Calculated properties

Crystal & Case & Functional & Remark & Result \\
\hline
a-InGaZnO4 (low density, 5.24 g/cc) & defect-free, melt-quenched sample 5 & HSE06 ΔSCF on r2SCAN geometries & such values missed their lab check; a learned potential made the glass & mean O 1s − In 3d core-level binding energy difference minus that of crystalline In2O3 -0.02 eV; shift of the average ΔBE (O 1s − Ga 2p) from its value in crystalline β-Ga2O3 -0.31 eV; mean O 1s − Zn 2p core-level binding energy difference minus that of crystalline ZnO -0.35 eV \\
amorphous SiO2 with 4.1 OH per nm² & reaction O-H* + GeCl4 → O-GeCl3* + HCl, 1.45 nm² cell & optB88-vdW//r2SCAN+rVV10 & r2SCAN+rVV10 missed its lab check on barriers; a higher saddle may lie on the way; one patch of a glass that a learned potential made; the adsorbed and transition states count from slightly different forms of the surface; the slab has a lower form & energy barrier with respect to the adsorbed state 1.16 eV \\
CpH adsorbed on Ru(0001), with a quarter layer of O in hcp hollows (2×2) & not dissociated, surface concentration 0.99E14 cm-2 & rev-vdW-DF2 & a bond of the surface opens & shortest bond length between an C atom of the adsorbate and an Ru atom of the surface 2.18 Å \\
m-HfO2 & Ti on the Hf site (TiHf), charge -2, spin 1, about C1 symmetry, nucleus: O with 3 Hf at 2.09 to 2.18 Å and 1 Ti at 2.29 Å, 2.29 Å from the atom with the most spin & HSE & - & ¹⁷O principal hyperfine coupling constant (smallest in magnitude) 0.86 MHz; intermediate-magnitude principal value of the ¹⁷O hyperfine tensor 1.71 MHz; largest-magnitude principal value of the ¹⁷O hyperfine tensor 2.71 MHz; core spin-polarisation contribution to A_iso(¹⁷O) 0.14 MHz \\